First-principles data

crystal  functional  remark  result
ligand-exchange pathway from MoOF4 + BH3 to MoH(O)F3 + BH2F in the gas phase  r2SCAN-D4//ωB97X-D3(BJ)  not checked against measurements  H(products) − H(reactants) at 298 K -21.3 kJ mol⁻¹
abstraction GeCl2(g) + CH3(g) → GeCl(g) + CH3Cl(g)  PBE0-D3(BJ)//ωB97X-D3(BJ)  -  H(products) − H(reactants) at 298 K 54.9 kJ mol⁻¹
gas-phase reaction MoO2Br2 + H2O2 → MoO2(OOH)Br + HBr  ωB97M-V//ωB97X-D3(BJ)  this method missed its lab check on transition metals' reaction enthalpies  H(products) − H(reactants) at 298 K 15.0 kJ mol⁻¹; molar Gibbs energy change on reaction at 100 °C and a pressure of 1 bar 19.9 kJ mol⁻¹; molar Gibbs energy change on reaction at 200 °C and a pressure of 1 bar 21.0 kJ mol⁻¹; molar Gibbs energy change on reaction at 300 °C and a pressure of 1 bar 21.9 kJ mol⁻¹; molar Gibbs energy change on reaction at 400 °C and a pressure of 1 bar 22.7 kJ mol⁻¹
gas-phase reaction WF6 + HI → WF5I + HF  CCSD(T)//ωB97X-D3(BJ)  the same calculation in ωB97M-V missed its lab check on transition metals' reaction enthalpies  H(products) − H(reactants) at 298 K 53.6 kJ mol⁻¹